Simulation summary

wurtzite GaN (space group P63mc), B on Ga's site next to a vacancy of Ga, charge -2, spin 1/2, about C1 symmetry, nucleus: Ga with 4 N at 1.94 to 2.00 Å, 3.25 Å from the atom with the most spin
functional: DD-PBE0 on HSE06 geometries
nuclear quadrupole coupling constant (NQCC) of gallium-69: -6.80 MHz
atomic spin population (Voronoi partitioning): -0.002 electrons